## V3NbO8 in Cm
r2SCAN+U results
magnetization M: 0.33 μ_B/atom

## SrRa7O8 in P4/mmm
r2SCAN+rVV10 results
lowest optical phonon frequency ω_opt(Γ): -78 cm-1
maximum phonon frequency ω_max at Γ (with NAC): 467 cm-1

## PbSrP2S6 in P21
r2SCAN+rVV10 results
average volume per atom: 23.4 Å3/atom

## Pb3Br2F4 in I4/mmm
r²SCAN results
E_f: -2.09 eV/atom

## MnCuSr2O5 in Pmmm
r2SCAN+U results
E_f: -2.28 eV/atom

## MnCaLi3N3 in R-3
r²SCAN results
average volume per atom: 10.8 Å3/atom

## FeSe in Pnma
r2SCAN+rVV10 results
E_f: -0.29 eV/atom
experiment: FeSe (P4/nmm): formation enthalpy = -69 kJ/mol (298 K)

## CoNiCs2O4 in C2
r2SCAN+U results
maximum on-site magnetic moment: 2.95 μ_B
saturation magnetisation μ_0M_s: 0.24 T
energy gain of the FM state over the most stable alternative spin configuration: -161 meV per magnetic atom

## CaCd2S3 in P-3m1
r2SCAN+rVV10 results
mass per unit volume: 4.78 g/cm^3
energy relative to competing phases: 40 meV atom⁻¹
cohesive energy: 3.66 eV/atom

## CsRbTe2 in Pmc21
HSE06 results
calculated lowest direct bandgap: 1.85 eV

## K3NaW2Tc2O12 in P63/mmc
r2SCAN+rVV10 results
E_f: -2.16 eV/atom

## 3R-Nb2CS2
r2SCAN+D3 results
calculated band gap: 0.00 eV
experiment: Nb2CS2 (MXene): band gap = 0 eV (a metal, no gap)

## Pb2GeTe3 in P3m1
HSE06 results
calculated band gap: 0.98 eV

## ilmenite-type MnNiO3
PBE results
average volume per atom: 9.4 Å3/atom

## ZnPtScLu in P4/nmm
r²SCAN results
shear modulus: 44 GPa
Young's modulus: 117 GPa

## GeNb2O7 in P2/c
r²SCAN results
average volume per atom: 12.5 Å3/atom

## SiB3 in Cmmm
r²SCAN results
E_f: 0.02 eV/atom

## GaTlO2 in P41212
r²SCAN results
E_f: -1.54 eV/atom

## MgRbAs in P4/nmm
HSEsol results
average volume per atom: 28.0 Å3/atom

## NbMgS2Cl in P3m1
r2SCAN+rVV10 results
E_f: -1.59 eV/atom

## Pb3PF11 in C2/m
r2SCAN+rVV10 results
average volume per atom: 13.8 Å3/atom

## WYO4 in P-1
r2SCANh results
calculated band gap: 1.99 eV

## Zn11Ni6Lu2 in R32
r²SCAN results
E_f: -0.31 eV/atom

## CdCl2-type NiCl2 in R-3m
r2SCAN+U+rVV10 fit to orders, mean field results
mean-field T_N from exchange constants fitted to magnetic orderings: 73 K